Calculated properties

Within r2SCAN+rVV10, K2Sr3I8 [C2/m] is found to have a VB1–VB2 splitting of 0.00 eV.